DFT results

According to r²SCAN ΔSCF, H at an interstitial site adjacent to H at an interstitial site in GaP (charge 0, atom: P with 4 Ga at 2.35 to 2.39 Å, 2.8 Å from the defect) (remark: such values missed their lab check, which had only other elements; one k-point can split like atoms by about 0.3 eV) has a ΔBE(P 2p) vs. defect-free bulk of -0.05 eV, an initial-state P 2p binding-energy shift with respect to the pristine crystal of -0.03 eV and a final-state contribution to the P 2p core-level shift relative to the perfect crystal of -0.02 eV.